## tetragonal ZrTiPt₂Pd₄ in P4/mmm
HISS results
E_mix (ref. ZrPtPd₂ and TiPtPd₂, both P4/mmm): 4.836 meV/atom